DFT results

- InAlS2 in Pnma, neutral Al vacancy, 32-atom cell, from the pure elements: HSE06 hybrid DFT (remark: doubtful: it includes the strain energy of another functional's geometry) energy of formation 2.12 eV
- intermetallic Zn2Al7 (10-10) surface in P-31m, no. 162, film thickness 8.5 Å: HSE06 hybrid DFT near-Fermi-level density of states (DOS, window half-width ≈ 0.2 eV) 0.274 states/eV per atom
- In2SSeTe, neutral In vacancy (5-fold site) in a sheet, 35-site supercell, all Δμ = 0 relative to the elemental phases: DFT-LDA (remark: doubtful: it includes the strain energy of another functional's geometry) energy of formation 1.06 eV
- intermetallic Zr5TaRu8Al2 in P2/m, no. 10: DFT (PBEsol) E_form -0.66 eV per atom
- Ni6SnGeSe8 in Imm2, no. 44: HSE12 (remark: doubtful: it includes the strain energy of another functional's geometry) ΔH_mix relative to Ni3GeSe4 (Amm2) and Ni3SnSe4 (Amm2) 1.023 meV/atom
- magnesium cobalt phosphide MgCo2P2 in I4/mmm, no. 139, Sr substituting for Mg, 1/5 substitution: DFT (PBEsol) energy of substitution -0.18 eV
- scandium indium nitride ScInN2 in P1, no. 1, neutral Sc interstitial, 24-site supercell: HSE06 hybrid DFT computed widest DOS gap near the Fermi level E_F 1.904 eV, computed occupied-unoccupied gap 0.000 eV
- intermetallic Pt3Cu4 in C2/m, no. 12: EAM (force field) lowest Γ-point phonon frequency excluding acoustic modes (imaginary reported as negative) 57.73 cm^-1
- intermetallic Y2IrRh in Fm-3m, no. 225, Ni substituting for Ir, 1/8 substitution: vdW-DF2 energy of substitution 1.13 eV
- intermetallic CrIr (101) surface in P4/mmm, no. 123, film thickness 4.3 Å: HSE06 hybrid DFT near-Fermi-level density of states (DOS, window half-width ≈ 0.2 eV) 0.667 states/eV per atom
- PbC4O4 (lead(II) squarate) in I41/amd, no. 141, neutral C vacancy (2-fold site), 36-site supercell: r2SCAN meta-GGA total spin moment per cell 2 Bohr magnetons, largest atomic spin magnetic moment 0.686 Bohr magnetons
- intermetallic CaAl4 in I4/mmm, no. 139: PBEsol+D4 near-Fermi-level density of states (DOS, window half-width ≈ 0.2 eV) 0.325 states/eV per atom
- Ca2SnO4 (dicalcium stannate) in Pbam, no. 55, Ga substituting for Sn, 1/8 substitution: HSE06 hybrid DFT computed widest DOS gap near the Fermi level E_F 3.955 eV, computed occupied-unoccupied gap 0.500 eV, total spin moment per cell 1 Bohr magnetons, largest atomic spin magnetic moment 0.251 Bohr magnetons [experiment: undoped Ca2SnO4 (Pbam): band gap 5.05 eV]
- TiPd2 in I4/mmm, (001) surface, 4.3 Å film: EAM (force field) surface energy per unit area 1.61 J m-2
- InAl4PSb4 (100) surface in I-4, no. 82, film thickness 14.4 Å: DFT (PBEsol) surface energy per unit area 0.90 J m-2
- WC-type ruthenium monoboride (11-20) surface, film thickness 5.7 Å: DFT (PBEsol) work function φ 4.38 eV
- 15R-ZnS in R3m, (11-20) surface, 3.8 Å film: r2SCAN meta-GGA ⟨d_NN⟩ 2.242 Å, slab thickness between the outermost nuclei 2.209 Å, closest atom–atom distance 2.240 Å
- ζ-Cu10Sn3 in P63/m, no. 176, In substituting for Sn, 1/6 substitution: r2SCAN meta-GGA lattice constant a 7.250 Å, unit cell dimension c 7.892 Å, avg. dopant–NN distance (13 neighbors) 2.766 Å, atomic volume change ΔΩ/Ω_0 -0.196 %
- lead tin telluride Pb3SnTe4 in R-3m, no. 166, Se substituting for Te (next to 3 Pb and 3 Sn), 1/16 substitution: DFT (PBEsol) energy of substitution -0.21 eV
- EuCuGa3 in I4mm, (100) surface, 8.4 Å film: HISS (remark: not the ground state; doubtful) near-Fermi-level density of states (DOS, window half-width ≈ 0.2 eV) 0.421 states/eV per atom, spin polarization P close to the Fermi level 19.48 %
- WAs2 (tungsten diarsenide) in C2/m, no. 12, (010) surface, film thickness 8.2 Å: r2SCAN meta-GGA near-Fermi-level density of states (DOS, window half-width ≈ 0.2 eV) 0.486 states/eV per atom
- Al2Se2Te in I41md, no. 109, Cl substituting for Se, 1/16 substitution: HSE06 hybrid DFT computed widest DOS gap near the Fermi level E_F 2.378 eV, computed occupied-unoccupied gap 0.000 eV
- palladium cobalt nickel germanide PdCo2NiGe2 in P3m1, no. 156, (11-20) surface, film thickness 6.0 Å: DFT (PBEsol) ⟨d_NN⟩ 2.393 Å, slab thickness between the outermost nuclei 4.175 Å, closest atom–atom distance 2.323 Å
- intermetallic Rh2AgGa2 in P4/mbm, no. 127: PET-MAD-S 1.6 (machine-learned potential) (remark: without LO-TO splitting) highest-frequency Γ mode without LO–TO splitting 269 cm^-1